First-principles data

CrZnPO₅ [P-1], Au dopant on a Zn site, 1 out of 4 / DFT-PBEsol (remark: doubtful: the moment doesn't fit the electron count, so bands are partly filled on this k-mesh) / computed largest energy gap near the Fermi level: 1.033 eV / computed HOMO-LUMO energy gap ΔEHL: 0.000 eV